DFT results

amorphous In-Ga-Zn oxide (In:Ga:Zn = 1:3:2), O atom (bonded to 3 Ga; 3.01 Å from the defect) at an O vacancy (charge +2; the missing O was bonded to 1 Ga and 2 Zn; nearest metals Zn at 2.4 Å, Zn at 2.6 Å, Ga at 2.8 Å, Ga at 3.4 Å and Ga at 3.4 Å)
functional: r2SCAN meta-GGA
remark: not checked against measurements; a learned potential made the glass; without the cell's charged background, about 0.2 eV higher per unit of positive charge; with the core hole its sign may differ
initial-state O 1s core-level binding energy shift relative to the O average in the defect-free film: 0.74 eV
O 1s BE shift (initial state only, same atom, defective minus pristine): 0.16 eV

amorphous phase of In-Ga-Zn-O with 3:1:1 cation stoichiometry, O atom (bonded to 1 In, 1 Ga and 2 Zn; 2.85 Å from the defect) at interstitial H (charge +1; as a hydroxyl; nearest metals Ga at 2.4 Å, Zn at 2.7 Å, Zn at 2.8 Å, Zn at 2.9 Å and Ga at 3.0 Å)
functional: r2SCAN meta-GGA
remark: not checked against measurements; a learned potential made the glass; without the cell's charged background, about 0.2 eV higher per unit of positive charge; with the core hole its sign may differ
initial-state O 1s core-level binding energy shift relative to the O average in the defect-free film: 0.66 eV
O 1s BE shift (initial state only, same atom, defective minus pristine): -0.16 eV

amorphous InGaZnO4 (cooled at 270 K/ps), O atom (bonded to 3 In and 1 Ga; 3.85 Å from the defect) at an O vacancy holding one H (charge -1; as H on metal; the missing O was bonded to 1 In, 1 Ga and 2 Zn; nearest metals Zn at 1.8 Å, In at 2.0 Å, Ga at 2.2 Å, Zn at 2.3 Å and In at 3.4 Å)
functional: r2SCAN meta-GGA
remark: not checked against measurements; a learned potential made the glass; it may ionize in a larger cell; metals trap two of the electrons, and in HSE06 such forms are almost never as stable as charge +1; includes a lasting rearrangement of the glass; without the cell's charged background, about 0.2 eV higher per unit of positive charge; with the core hole its sign may differ
initial-state O 1s core-level binding energy shift relative to the O average in the defect-free film: -0.15 eV
O 1s BE shift (initial state only, same atom, defective minus pristine): -0.36 eV

amorphous phase of In-Ga-Zn-O with 2:1:1 cation stoichiometry, O atom (bonded to 2 In and 1 Zn; to 3 In and 1 Zn without the defect; 2.22 Å from the defect) at an O vacancy (charge +2; the missing O was bonded to 4 In; nearest metals In at 2.1 Å, In at 2.5 Å, In at 2.6 Å, In at 2.7 Å and Zn at 3.6 Å)
functional: r2SCAN meta-GGA
remark: not checked against measurements; a learned potential made the glass; without the cell's charged background, about 0.2 eV higher per unit of positive charge; with the core hole its sign may differ
initial-state O 1s core-level binding energy shift relative to the O average in the defect-free film: 0.07 eV
O 1s BE shift (initial state only, same atom, defective minus pristine): 0.24 eV

a-GaZnO (Ga:Zn = 1:2), O atom (bonded to 1 Ga and 3 Zn; 3.72 Å from the defect) at interstitial H (charge -1; as H on metal; nearest metals Zn at 1.6 Å, Zn at 1.7 Å, Zn at 2.9 Å, Ga at 3.0 Å and Zn at 3.2 Å)
functional: r2SCAN meta-GGA
remark: not checked against measurements; a learned potential made the glass; usually not the lowest form at this charge; without the cell's charged background, about 0.2 eV higher per unit of positive charge; with the core hole its sign may differ
initial-state O 1s core-level binding energy shift relative to the O average in the defect-free film: -0.16 eV
O 1s BE shift (initial state only, same atom, defective minus pristine): 0.16 eV

amorphous phase of In-Ga-Zn-O with 3:1:2 cation stoichiometry, O atom (bonded to 3 In and 1 Zn; 3.90 Å from the defect) at an O vacancy (charge +2; the missing O was bonded to 2 In and 2 Zn; nearest metals Zn at 1.9 Å, In at 2.2 Å, In at 2.3 Å, Zn at 2.5 Å and In at 3.6 Å)
functional: r2SCAN meta-GGA
remark: not checked against measurements; a learned potential made the glass; without the cell's charged background, about 0.2 eV higher per unit of positive charge; with the core hole its sign may differ
initial-state O 1s core-level binding energy shift relative to the O average in the defect-free film: 0.25 eV
O 1s BE shift (initial state only, same atom, defective minus pristine): 0.19 eV

amorphous In-Ga oxide (In:Ga = 2:1), O atom (bonded to 3 Ga; 3.65 Å from the defect) at an O vacancy (charge +2; the missing O was bonded to 3 In and 1 Ga; nearest metals In at 2.1 Å, Ga at 2.1 Å, In at 2.4 Å, In at 2.7 Å and Ga at 3.1 Å)
functional: r2SCAN meta-GGA
remark: not checked against measurements; a learned potential made the glass; without the cell's charged background, about 0.2 eV higher per unit of positive charge; with the core hole its sign may differ
initial-state O 1s core-level binding energy shift relative to the O average in the defect-free film: 0.70 eV
O 1s BE shift (initial state only, same atom, defective minus pristine): 0.04 eV

amorphous phase of In-Ga-Zn-O with 4:1:1 cation stoichiometry, O atom (bonded to 3 In and 1 Ga; 2.46 Å from the defect) at an O vacancy holding one H (charge -1; as H on metal; the missing O was bonded to 4 In; nearest metals Ga at 1.7 Å, In at 1.7 Å, In at 1.8 Å, In at 3.2 Å and Zn at 3.6 Å)
functional: r2SCAN meta-GGA
remark: not checked against measurements; a learned potential made the glass; it may ionize in a larger cell; metals trap two of the electrons, and in HSE06 such forms are almost never as stable as charge +1; without the cell's charged background, about 0.2 eV higher per unit of positive charge; with the core hole its sign may differ
initial-state O 1s core-level binding energy shift relative to the O average in the defect-free film: 0.07 eV
O 1s BE shift (initial state only, same atom, defective minus pristine): -0.26 eV